| Formula | Space group | Method | Closest H–Se contact distance [angstrom] | Closest Ag–Se contact distance [angstrom] |
|---|---|---|---|---|
| AgSeH | Aem2 | r2SCAN+rVV10 | 1.47 | 2.52 |